First-principles data

Tl4SiGe3P4 (space group Cm), on the lattice of Al4SiGe3P4
functional: r2SCAN
mean distance to the nearest neighbour: 2.346 Å
mean distance from the Tl site to its 4 nearest neighbours: 2.454 Å

Zn2TiO4 (space group Imma), on the lattice of Zn2HfO4
functional: r2SCAN
mean distance to the nearest neighbour: 2.017 Å
mean distance from the Ti site to its 6 nearest neighbours: 2.019 Å

KGaF4 (space group P4/mmm)
functional: HSE06
remark: doubtful: two programs disagree under PBEsol
mean distance to the nearest neighbour: 2.060 Å
lattice constant a: 3.819 Å
lattice constant c: 6.324 Å

RbIF6 (space group R-3), on the lattice of CsIF6
functional: r2SCAN
mean distance to the nearest neighbour: 2.127 Å
mean distance from the Rb site to its 12 nearest neighbours: 3.171 Å

MgPtPd2 (space group P4/mmm), +2% biaxial strain in the (001) plane, other dimensions held
functional: r2SCAN
mean distance to the nearest neighbour: 2.800 Å
shortest distance from Pt to its first shell of neighbours: 2.800 Å
longest distance from Pt to its first shell of neighbours: 2.850 Å

LiCuSc2S4 (space group I-42m), on the lattice of LiCuSc2Se4
functional: HSE06
mean distance to the nearest neighbour: 2.523 Å
mean distance from the S site to its 4 nearest neighbours: 2.549 Å

Ba5V4O15 (space group P-3m1), on the lattice of Ba5Nb4O15
functional: r2SCAN
mean distance to the nearest neighbour: 2.022 Å
mean distance from the V site to its first shell of neighbours: 1.869 Å

VFeF6 (space group R-3), +2% biaxial strain in the (0001) plane, other dimensions held
functional: PBEsol
mean distance to the nearest neighbour: 1.886 Å
shortest distance from F to its first shell of neighbours: 1.873 Å
longest distance from F to its first shell of neighbours: 1.977 Å

Co2B (space group I4/mcm), +1.6% biaxial strain in the (001) plane, other dimensions held
functional: r2SCAN
mean distance to the nearest neighbour: 2.138 Å
shortest distance from Co to its first shell of neighbours: 2.142 Å
longest distance from Co to its first shell of neighbours: 2.716 Å

Y2RuNiZn (space group Imm2), +2% biaxial strain in the (001) plane, other dimensions held
functional: r2SCAN
mean distance to the nearest neighbour: 2.650 Å
shortest distance from Zn to its first shell of neighbours: 2.586 Å
longest distance from Zn to its first shell of neighbours: 2.663 Å

BaSrF2 (space group R-3m), on the lattice of BaCaF2
functional: r2SCAN
mean distance to the nearest neighbour: 2.445 Å
mean distance from the Sr site to its 2 nearest neighbours: 2.377 Å

Ba2SrAl2As4 (space group C2/m), on the lattice of Ba2CaAl2As4
functional: r2SCAN
mean distance to the nearest neighbour: 2.692 Å
mean distance from the Sr site to its 10 nearest neighbours: 3.263 Å

ZrAuGe2 (space group P4/nmm), on the lattice of ZrCuGe2
functional: r2SCAN
mean distance to the nearest neighbour: 2.702 Å
mean distance from the Au site to its 8 nearest neighbours: 2.695 Å

CdThF6 (space group Fm-3m), on the lattice of CaThF6
functional: r2SCAN
mean distance to the nearest neighbour: 2.245 Å
mean distance from the Cd site to its 6 nearest neighbours: 2.246 Å

Cu3SbS4 (space group P-43m), on the lattice of Cu3AsS4
functional: r2SCAN
mean distance to the nearest neighbour: 2.258 Å
mean distance from the Sb site to its 4 nearest neighbours: 2.410 Å

PbCd2SSe2 (space group P-3m1), on the lattice of PbSn2SSe2
functional: r2SCAN
mean distance to the nearest neighbour: 2.963 Å
mean distance from the Cd site to its 6 nearest neighbours: 2.928 Å

SiSb2Se4 (space group R-3m), on the lattice of SiSb2Te4
functional: r2SCAN+rVV10
mean distance to the nearest neighbour: 2.841 Å
mean distance from the Se site to its first shell of neighbours: 2.916 Å

Ga4AsPSb2 (space group I-4), +1.5% uniaxial strain along [100], other dimensions held
functional: HSE06
mean distance to the nearest neighbour: 2.477 Å
shortest distance from Ga to its first shell of neighbours: 2.405 Å
longest distance from Ga to its first shell of neighbours: 2.661 Å

NbPt3 (space group P4/mmm), on the lattice of MoPt3
functional: PBEsol
mean distance to the nearest neighbour: 2.742 Å
mean distance from the Nb site to its 12 nearest neighbours: 2.747 Å

ZnCd3SSe2Te (space group Cm), +3% uniaxial strain along [010], other dimensions held
functional: HSE06
mean distance to the nearest neighbour: 2.575 Å
shortest distance from Te to its first shell of neighbours: 2.679 Å
longest distance from Te to its first shell of neighbours: 2.837 Å

CsNaCdSe2 (space group I-4m2), on the lattice of CsNaCdS2
functional: PBEsol
mean distance to the nearest neighbour: 2.900 Å
mean distance from the Se site to its 4 nearest neighbours: 2.714 Å

TiTa2AlC2 (space group P6_3/mmc), on the lattice of TiMo2AlC2
functional: r2SCAN
mean distance to the nearest neighbour: 2.235 Å
mean distance from the Ta site to its 3 nearest neighbours: 2.122 Å

FrCsPb2F6 (space group Fm-3m), -2.4% biaxial strain in the (111) plane, other dimensions held
functional: HSE06
mean distance to the nearest neighbour: 2.593 Å
shortest distance from Pb to its first shell of neighbours: 2.400 Å
longest distance from Pb to its first shell of neighbours: 2.400 Å

CdZn2Te3 (space group Cc), +1.5% biaxial strain in the (001) plane, other dimensions held
functional: r2SCAN
mean distance to the nearest neighbour: 2.702 Å
shortest distance from Te to its first shell of neighbours: 2.670 Å
longest distance from Te to its first shell of neighbours: 2.860 Å

V3W5 (space group P4/mmm), on the lattice of Ta3W5
functional: r2SCAN
mean distance to the nearest neighbour: 2.776 Å
mean distance from the V site to its 8 nearest neighbours: 2.782 Å

CdSiP2 chalcopyrite, +2% biaxial strain in the (100) plane, other dimensions held
functional: r2SCAN
mean distance to the nearest neighbour: 2.362 Å
shortest distance from Cd to its first shell of neighbours: 2.600 Å
longest distance from Cd to its first shell of neighbours: 2.604 Å

CdAs2 (space group I4122), -2.25% uniaxial strain along [110], other dimensions held
functional: HSE06
mean distance to the nearest neighbour: 2.521 Å
shortest distance from As to its first shell of neighbours: 2.429 Å
longest distance from As to its first shell of neighbours: 2.715 Å

Mg2AgAl (space group P6_3/mmc), on the lattice of Mg2PdAl
functional: r2SCAN
mean distance to the nearest neighbour: 2.702 Å
mean distance from the Ag site to its 11 nearest neighbours: 2.805 Å

LiScSe2 (space group P-3m1), on the lattice of LiScS2
functional: r2SCAN
mean distance to the nearest neighbour: 2.614 Å
mean distance from the Se site to its 6 nearest neighbours: 2.623 Å

Rb2TiCl4Br2 (space group I4/mmm), +2.4% biaxial strain in the (001) plane, other dimensions held
functional: HSE06
mean distance to the nearest neighbour: 2.688 Å
shortest distance from Cl to its first shell of neighbours: 2.337 Å
longest distance from Cl to its first shell of neighbours: 2.337 Å

Nb2TiSiC4 (space group P3m1), +1.5% shear strain between [1-100] and [0001]
functional: r2SCAN
mean distance to the nearest neighbour: 1.996 Å
shortest distance from Nb to its first shell of neighbours: 2.060 Å
longest distance from Nb to its first shell of neighbours: 2.087 Å

BaSrCd2Zn2 (space group P-3m1), on the lattice of BaSrAg2Zn2
functional: r2SCAN
mean distance to the nearest neighbour: 2.941 Å
mean distance from the Cd site to its 3 nearest neighbours: 2.676 Å